Crystal; Symmetry; Functional; Result
Ca2AuAl; P21/m; DFT (r2SCAN); "R at λ = 450 nm 54 %; R at λ = 550 nm 62 %; R at λ = 633 nm 70 %; R at λ = 650 nm 71 %"
ZnHf4C2S; #187; DFT (r2SCAN); "spectral width of the indefinite-permittivity range 0.00 eV; average interband ε₂ between 800 and 2500 nm 24"
LaCa5; #187; DFT (r2SCAN); "plasma energy 1.22 eV; root-mean-square Fermi velocity 2.43 ×10⁵ m/s; ρλ 91.9 ×10⁻¹⁶ Ω m²; ħω_p,min 0.13 eV; largest principal plasma frequency 1.49 eV; product of resistivity and electron mean free path along the most favourable axis 61.7 ×10⁻¹⁶ Ω m²"
Fr6SnCl8; R-3; r2SCAN+rVV10 shifted to the HSE06 gap; "E_onset (direct absorption, α = 1/μm) 4.58 eV; computed absorption edge offset above Eg 0.05 eV; E_onset (direct absorption, α = 10/μm) 4.69 eV; direct optical absorption coefficient α at λ = 589 nm 0.00 per μm; ideal solar cell efficiency η (thickness L = 0.5 μm, direct absorption) 0.0 %"
Ag3UI2Br6; C2/m; r2SCAN+U shifted to the HSE06 gap; "static refractive index n(0) 2.22; electronic part of the relative permittivity (εel) 4.93; refractive index at 589 nm 2.04; optical anisotropy Δn in the long-wavelength limit 0.195; 589 nm birefringence 0.376; E_onset (direct absorption, α = 1/μm) 1.60 eV"
HfAg2KF8; #2; DFT (r2SCAN); "ΔE_hull 77 meV per atom; cohesive energy (E_coh) 4.37 eV per atom; calculated density 5.09 g/cm3; formation enthalpy with spin-orbit coupling -2.703 eV per atom"
AmKSe2; #166; r2SCAN+rVV10; "plasma energy 1.55 eV; root-mean-square Fermi velocity 2.04 ×10⁵ m/s; ρλ 47.7 ×10⁻¹⁶ Ω m²; ħω_p,min 0.50 eV; largest principal plasma frequency 1.87 eV; product of resistivity and electron mean free path along the most favourable axis 34.3 ×10⁻¹⁶ Ω m²"
Na2BaNpBr8; P2/m; r2SCAN+rVV10 shifted to the HSE06 gap; "static refractive index n(0) 1.81; electronic part of the relative permittivity (εel) 3.27; refractive index at 589 nm 1.89; optical anisotropy Δn in the long-wavelength limit 0.044; 589 nm birefringence 0.030; E_onset (direct absorption, α = 1/μm) 2.33 eV"